With r²SCAN+rVV10 shifted to the HSE06 gap, we obtain for C3H11N6O3PS2 (space group No. 2) an energy at which direct absorption first reaches 1 per micrometre of 4.84 eV, a calculated offset of the absorption onset above the band gap of 0.08 eV, an energy at which direct absorption first reaches 10 per micrometre of 5.24 eV, an α_direct at λ = 589 nm of 0.00 per μm and a theoretical maximum power conversion efficiency of a 0.5 μm thick solar cell from direct absorption of 0.0 %.